Computed values

## bare GaN(10-10) surface, Cl atom (bonded to Ti, and to Ga of the surface; one of 4 alike) of intact adsorbed TiCl4, at a coverage of 1.01/nm²
r²SCAN+rVV10 results
remark: partly dissociated, with a bond stretched by over 18%
interatomic distance between bonded Cl and Ti atoms: 2.55 angstrom
chlorine–gallium bond distance to the surface: 2.38 angstrom
height z (z = 0 at the top heavy atom of the adsorbate-free surface): 2.0 angstrom